Simulation summary

[r2SCAN+rVV10] Cu(111) (clean), gain peak (mostly the bend of CH bonded to two C; the lower in wavenumber of 2 such) in the infrared difference spectrum (after less before, reacting groups only, field normal to the surface, 20 cm-1 line width) of the step aniline → NHPh* + H* (aniline dissociates at a bond to H), 0.9 nm² supercell (remark: not checked against measurements; the product may have lower forms): IR intensity gained per cell (single-line equivalent at equal height) = 1.1 km/mol
[HSE06 ΔSCF on r2SCAN+rVV10 geometries] hydroxylated monoclinic ZrO2 (-111) facet with 4.5 μ-OH groups per nm², F atom (bonded to C; one of 2 alike) of intact adsorbed hexafluorobutadiene, areal coverage of 0.75 per square nanometer (remark: its lab check passed, but had no case like this): F 1s BE (vs. E_vac of the adsorbate-free surface, one-point calibration to experiment) = 693.09 eV
[r2SCAN+rVV10] one Se atom on free-standing graphene with a trivacancy, at the saddle point for passage through the sheet (remark: bonds of the sheet break open): highest harmonic vibrational frequency of the guest (sheet fixed) = 328 cm^-1, 2nd highest harmonic vibrational frequency of the guest (sheet fixed) = 254 cm^-1
[r2SCAN+rVV10 with HSE06 band edges] 2H-molybdenum diselenide (space group P63/mmc), Be(Mo) defect, best-case growth conditions for incorporation, μ_Be = -1.88 eV and μ_Mo = -2.27 eV with the elemental standard states as zero (remark: a lower state may be missing; not checked against measurements): defect formation energy of the -3 charge state for E_F at the valence band edge = 6.71 eV
[transition-state theory on r2SCAN+rVV10] β-Si3N4(10-10) with 4.5 NH2 and 4.5 NH per nm², etch step (*N)3SiF + HF(g) → (*N)2SiF2 + *NH (HF breaking the Si-N back bond), 1.32 nm² cell (remark: this method missed its lab check on barriers; a higher saddle may lie on the way): log10 of the rate of passage through the TS in s⁻¹ per free site from the gas-phase reactant at 1 Torr and 250 °C = -6.3, log10 of the rate of passage through the TS in s⁻¹ per free site from the gas-phase reactant at 1 Torr and 600 °C = -2.8, log10 k (k in s⁻¹, reaction from the adsorbed state, 25 °C) = -18.7, log10 k (k in s⁻¹, reaction from the adsorbed state, 250 °C) = -5.3, log10 k (k in s⁻¹, reaction from the adsorbed state, 600 °C) = 1.8
[PBEsol] Ir(111) (clean), band of the skeletal bend at C bonded to three Ir and O (mixed with the antisymmetric Ir-C stretch of C bonded to three Ir and O; skeletal bend at Ir bonded to C and 9 Ir; one mode per cell) at the reacting site after the step CoCp(CO)2 → Co(C5H5)(CO)* + CO*, 1.0 nm² supercell (remark: not checked against measurements; the product may have lower forms): out-of-plane IR intensity per cell = 0.1 km/mol
[r2SCAN] monoclinic gallia, Be(Ga)–Ca(Ga), charge 0, at a 6-fold site of Ga and a 4-fold site of Ga, C1 symmetry, local vibrational mode: the highest of 2 (remark: its lab check passed, but had no case like this): Δω_harm (¹⁶O → ¹⁸O at an O site 1.56 Å from the defect Be) = -8.9 cm^-1
[ωB97M-V/SMD//B3LYP-D4] Si–Si bond cleavage by aqueous NH2O⁻ at the (100)-like SiHF-Si edge site of the H-terminated Si10 cage cluster, with 3 extra explicit water molecules and 1 M etchant, via an associative route (remark: this method missed its lab check): reactant complex (RC) electronic energy relative to infinitely separated reactants = -45.0 kJ/mol, relative electronic energy of the first intermediate (adduct, separated reactants = 0) = -115.4 kJ/mol, ΔE_TS2 vs. isolated reactants, Si-O formation + H transfer = -55.7 kJ/mol, relative electronic energy of the second intermediate (adduct, separated reactants set to zero) = -93.1 kJ/mol, electronic energy of the third transition state relative to the separated reactants (Si-Si breaks) = -91.0 kJ/mol, INT3 ΔE_el vs. isolated reactants (bond broken, new group bound to the centre) = -111.9 kJ/mol